{"compound": "C8H10P2", "space_group": "P21/c", "system": "at 1 GPa", "method": "r²SCAN+D3(BJ)-ATM", "remark": "doubtful", "harmonic mean of the directional hole effective masses [m₀]": 2.983}